Computed values

* ZnIn2S4 in R3m, sheet, 2 layers: r2SCAN+D3(BJ) cleavage energy 0.7 J/m2
* PtSn$_2$Se$_6$ in P$\bar{3}$1m, isolated sheet, 1-layer: rVV10 cleavage energy 0.4 J/m2
* GaBNP in C2/m, sheet, 5 layers: r2SCAN+D3(BJ) cleavage energy 0.5 J/m2
* β-InSe, isolated sheet, number of layers: 2: r2SCAN+D3(BJ) cleavage energy 0.3 J/m2